Calculated properties

reaction Ru(PhEt)(chd)* → Ru(cyclo[C(CHCH3)CHCHCHCHCH])(chd)* + H* on Ru(10-11), PhEt: ethylbenzene, chd: 1,3-cyclohexadiene / harmonic transition-state theory on RPBE//rev-vdW-DF2 / log10 of the forward rate constant in s⁻¹ (200 °C): 5.6 / log10 of the forward rate constant in s⁻¹ (300 °C): 6.9 / log10 of the forward rate constant in s⁻¹ (400 °C): 7.9 / log10 of the backward rate constant in s⁻¹ (300 °C, per site at unit coverages): -11.6 / log10 of the reaction probability per collision from the gas (300 °C): -11.0
elementary step SiBrI* + * → SiI* + Br* on C54-TiSi<sub>2</sub>(111) with Si termination / harmonic transition-state theory on optB88-vdW//rev-vdW-DF2 (remark: the same calculation in rev-vdW-DF2 missed its lab check on barriers; the saddle has no imaginary mode on a rigid slab) / log10 of the forward rate constant in s⁻¹ (200 °C): 7.5 / log10 of the forward rate constant in s⁻¹ (300 °C): 8.4 / log10 of the forward rate constant in s⁻¹ (400 °C): 9.0 / log10 of the backward rate constant in s⁻¹ (300 °C, per site at unit coverages): 9.0
surface reaction WO(OH)Cl<sub>2</sub>_ads → WOCl<sub>2</sub>_ads + OH_ads over W(110) / harmonic transition-state theory on r2SCAN+rVV10//rev-vdW-DF2 (remark: the same calculation in rev-vdW-DF2 missed its lab check on barriers; further bonds break past the saddle) / log10 of the forward rate constant in s⁻¹ (200 °C): 4.7 / log10 of the forward rate constant in s⁻¹ (300 °C): 6.0 / log10 of the forward rate constant in s⁻¹ (400 °C): 6.9 / log10 of the backward rate constant in s⁻¹ (300 °C, per site at unit coverages): 4.2
the reaction Ir(acac)(CO)2* + O* → Ir(acac)(CO)* + CO2* on Ir(211), acac: acetylacetonate / harmonic transition-state theory on rev-vdW-DF2 (remark: this method missed its lab check on barriers; only an estimate, as no saddle converged) / log10 of the forward rate constant in s⁻¹ (200 °C, per site at unit coverages): -7.1 / log10 of the forward rate constant in s⁻¹ (300 °C, per site at unit coverages): -3.7 / log10 of the forward rate constant in s⁻¹ (400 °C, per site at unit coverages): -1.3 / log10 of the backward rate constant in s⁻¹ (300 °C, per site at unit coverages): 3.0
elementary step CH<sub>2</sub>CCCHCHCH* + * → CH<sub>2</sub>CCCHCHC* + H* on Rh(211) / harmonic transition-state theory on RPBE//rev-vdW-DF2 / log10 of the forward rate constant in s⁻¹ (200 °C): 8.6 / log10 of the forward rate constant in s⁻¹ (300 °C): 9.5 / log10 of the forward rate constant in s⁻¹ (400 °C): 10.1 / log10 of the backward rate constant in s⁻¹ (300 °C, per site at unit coverages): 6.0
splitting of surface-bound AlI into adsorbed aluminum and iodine atoms on Mo(111) / harmonic transition-state theory on rev-vdW-DF2 (remark: this method missed its lab check on barriers; the saddle is mainly another motion than the bond's breaking) / log10 of the forward rate constant in s⁻¹ (200 °C): 11.7 / log10 of the forward rate constant in s⁻¹ (300 °C): 11.8 / log10 of the forward rate constant in s⁻¹ (400 °C): 11.9 / log10 of the backward rate constant in s⁻¹ (300 °C, per site at unit coverages): 5.7 / log10 of the reaction probability per collision from the gas (300 °C): 0.0
the reaction W(CH2)* → W* + CH2* on Si-terminated tetragonal WSi2(112) / harmonic transition-state theory on r2SCAN+rVV10//rev-vdW-DF2 (remark: the same calculation in rev-vdW-DF2 missed its lab check on barriers) / log10 of the forward rate constant in s⁻¹ (200 °C): -2.8 / log10 of the forward rate constant in s⁻¹ (300 °C): -0.1 / log10 of the forward rate constant in s⁻¹ (400 °C): 1.9
Al(CH<sub>3</sub>)* → Al* + CH<sub>3</sub>* on the Al/Ir-terminated IrAl(110) surface / harmonic transition-state theory on r2SCAN+rVV10//rev-vdW-DF2 (remark: the same calculation in rev-vdW-DF2 missed its lab check on barriers; the barrier may be too low, as DFT didn't follow the whole path) / log10 of the forward rate constant in s⁻¹ (200 °C): -7.7 / log10 of the forward rate constant in s⁻¹ (300 °C): -4.2 / log10 of the forward rate constant in s⁻¹ (400 °C): -1.7 / log10 of the backward rate constant in s⁻¹ (300 °C, per site at unit coverages): 4.6
elementary step CH<sub>3</sub>CHO* + * → CH<sub>3</sub>CO* + H* on Cu(111) / harmonic transition-state theory on rev-vdW-DF2 (remark: this method missed its lab check on barriers) / log10 of the forward rate constant in s⁻¹ (200 °C): 5.2 / log10 of the forward rate constant in s⁻¹ (300 °C): 6.4 / log10 of the forward rate constant in s⁻¹ (400 °C): 7.2 / log10 of the backward rate constant in s⁻¹ (300 °C, per site at unit coverages): 8.3 / log10 of the reaction probability per collision from the gas (300 °C): -6.6
Cl atom transfer from adsorbed Al(CH<sub>3</sub>)Cl to the Al-terminated θ-CuAl<sub>2</sub>(001) surface, leaving Al(CH<sub>3</sub>)* / harmonic transition-state theory on optB88-vdW//rev-vdW-DF2 (remark: the same calculation in rev-vdW-DF2 missed its lab check on barriers) / log10 of the forward rate constant in s⁻¹ (200 °C): 8.4 / log10 of the forward rate constant in s⁻¹ (300 °C): 9.2 / log10 of the forward rate constant in s⁻¹ (400 °C): 9.8 / log10 of the backward rate constant in s⁻¹ (300 °C, per site at unit coverages): 11.1
CH<sub>3</sub>NCH<sub>2</sub>* dissociation to CH<sub>3</sub>NCH* + H* over the Ru/Si-terminated CsCl-type RuSi(110) slab / harmonic transition-state theory on optB88-vdW//rev-vdW-DF2 (remark: the same calculation in rev-vdW-DF2 missed its lab check on barriers) / log10 of the forward rate constant in s⁻¹ (200 °C): 7.8 / log10 of the forward rate constant in s⁻¹ (300 °C): 8.9 / log10 of the forward rate constant in s⁻¹ (400 °C): 9.6 / log10 of the backward rate constant in s⁻¹ (300 °C, per site at unit coverages): 7.6 / log10 of the reaction probability per collision from the gas (300 °C): 0.0
reaction CH<sub>2</sub>CNCH<sub>2</sub>* → CH<sub>2</sub>CN* + CH<sub>2</sub>* on Si-terminated IrSi(011) (axes b < a < c) / harmonic transition-state theory on optB88-vdW//rev-vdW-DF2 (remark: the same calculation in rev-vdW-DF2 missed its lab check on barriers) / log10 of the forward rate constant in s⁻¹ (200 °C): 5.9 / log10 of the forward rate constant in s⁻¹ (300 °C): 7.4 / log10 of the forward rate constant in s⁻¹ (400 °C): 8.4 / log10 of the backward rate constant in s⁻¹ (300 °C, per site at unit coverages): 3.7
dissociation step *Ni(CO)<sub>3</sub> → *Ni(CO)<sub>2</sub> + *CO on the (110) facet of NiAl terminated by both Al and Ni / harmonic transition-state theory on rev-vdW-DF2 (remark: this method missed its lab check on barriers) / log10 of the forward rate constant in s⁻¹ (200 °C): 9.8 / log10 of the forward rate constant in s⁻¹ (300 °C): 10.3 / log10 of the forward rate constant in s⁻¹ (400 °C): 10.7 / log10 of the backward rate constant in s⁻¹ (300 °C, per site at unit coverages): 9.5
reaction SiF<sub>2</sub>CH<sub>3</sub>* → CH<sub>3</sub>* + SiF<sub>2</sub>* on Si-terminated PtSi(011) (axes b < a < c) / harmonic transition-state theory on optB88-vdW//rev-vdW-DF2 (remark: the same calculation in rev-vdW-DF2 missed its lab check on barriers) / log10 of the forward rate constant in s⁻¹ (200 °C): -2.0 / log10 of the forward rate constant in s⁻¹ (300 °C): 0.5 / log10 of the forward rate constant in s⁻¹ (400 °C): 2.2 / log10 of the backward rate constant in s⁻¹ (300 °C, per site at unit coverages): -1.3
the reaction SiH2F* → SiHF* + H* on Si-terminated NiSi2(111) / harmonic transition-state theory on r2SCAN+rVV10//rev-vdW-DF2 (remark: the same calculation in rev-vdW-DF2 missed its lab check on barriers) / log10 of the forward rate constant in s⁻¹ (200 °C): 4.9 / log10 of the forward rate constant in s⁻¹ (300 °C): 6.2 / log10 of the forward rate constant in s⁻¹ (400 °C): 7.0 / log10 of the backward rate constant in s⁻¹ (300 °C, per site at unit coverages): 6.9
SiCl<sub>2</sub>I<sub>2</sub>(ads) → SiCl<sub>2</sub>I(ads) + I(ads) on Si-terminated tetragonal MoSi<sub>2</sub>(112) / harmonic transition-state theory on r2SCAN+rVV10//rev-vdW-DF2 (remark: the same calculation in rev-vdW-DF2 missed its lab check on barriers; an adsorbate has partly split) / log10 of the forward rate constant in s⁻¹ (200 °C): 10.6 / log10 of the forward rate constant in s⁻¹ (300 °C): 11.0 / log10 of the forward rate constant in s⁻¹ (400 °C): 11.2
Al(CH<sub>3</sub>CH(CH<sub>2</sub>)CH<sub>3</sub>)2(ad) + ScBr<sub>3</sub>(ad) → Al(CH<sub>3</sub>CH(CH<sub>2</sub>)CH<sub>3</sub>)2Br(ad) + ScBr<sub>2</sub>(ad) on Al<sub>3</sub>Sc(111) (Al/Sc-terminated) / harmonic transition-state theory on r2SCAN+rVV10//rev-vdW-DF2 (remark: the same calculation in rev-vdW-DF2 missed its lab check on barriers; no saddle was found on the path) / log10 of the forward rate constant in s⁻¹ (200 °C, per site at unit coverages): 3.3 / log10 of the forward rate constant in s⁻¹ (300 °C, per site at unit coverages): 5.2 / log10 of the forward rate constant in s⁻¹ (400 °C, per site at unit coverages): 6.5 / log10 of the backward rate constant in s⁻¹ (300 °C, per site at unit coverages): 13.0
the reaction CHCO* → CHC* + O* on Pt(111) / harmonic transition-state theory on optB88-vdW//rev-vdW-DF2 (remark: the same calculation in rev-vdW-DF2 missed its lab check on barriers) / log10 of the forward rate constant in s⁻¹ (200 °C): -17.8 / log10 of the forward rate constant in s⁻¹ (300 °C): -12.4 / log10 of the forward rate constant in s⁻¹ (400 °C): -8.7 / log10 of the backward rate constant in s⁻¹ (300 °C, per site at unit coverages): 2.2
reaction Ru(acac)2* + H* → Ru(acac)* + Hacac* on Al-terminated RuAl(100), Hacac: acetylacetone (enol), acac: acetylacetonate / harmonic transition-state theory on r2SCAN+rVV10//rev-vdW-DF2 (remark: the same calculation in rev-vdW-DF2 missed its lab check on barriers; only an estimate, as no saddle converged) / log10 of the forward rate constant in s⁻¹ (200 °C, per site at unit coverages): -11.2 / log10 of the forward rate constant in s⁻¹ (300 °C, per site at unit coverages): -7.0 / log10 of the forward rate constant in s⁻¹ (400 °C, per site at unit coverages): -4.1 / log10 of the backward rate constant in s⁻¹ (300 °C, per site at unit coverages): -0.5
the reaction MoOCl2* → MoCl2* + O* on Mo/N-terminated β-Mo2N(001) / harmonic transition-state theory on r2SCAN+rVV10//rev-vdW-DF2 (remark: the same calculation in rev-vdW-DF2 missed its lab check on barriers) / log10 of the forward rate constant in s⁻¹ (200 °C): 1.7 / log10 of the forward rate constant in s⁻¹ (300 °C): 3.7 / log10 of the forward rate constant in s⁻¹ (400 °C): 5.1 / log10 of the backward rate constant in s⁻¹ (300 °C, per site at unit coverages): 7.6